Simulation summary

PBEsol on HSE06 geometries run on wurtzite AlN (P63mc), Ca on Al's site next to Y on Al's site, charge +1, spin 1, about Cs symmetry, nucleus: Al with 4 N at 1.86 to 1.90 Å, 1.9 Å from the atom with the most spin, mean of 2 alike (remark: the isotropic part lacks core polarization) finished: isotropic ²⁷Al hyperfine coupling a = -9.17 MHz, axial ²⁷Al hyperfine coupling b (A∥ = a + 2b) = 0.26 MHz
PBEsol on HSE06 geometries run on α-Al2O3, substitutional Cr impurity at the Al site (CrAl), charge +1, spin 1, about C1 symmetry, nucleus: Al with 6 O at 1.85 to 1.96 Å, 3.27 Å from the atom with the most spin (remark: the isotropic part lacks core polarization) finished: isotropic ²⁷Al hyperfine coupling a = 6.70 MHz, axial ²⁷Al hyperfine coupling b (A∥ = a + 2b) = 0.93 MHz